DFT results

We ran optPBE-vdW on KMn4As3 in P4/mmm (remark: doubtful: it relaxed to a cell whose proportions differ from the given one's by over 8%) and found that its energy of formation is -0.2 eV per atom.

We ran PET-OMat-S (machine-learned potential) on Pt7Ag in Fm-3m and found that its energy of formation is 0.0 eV per atom.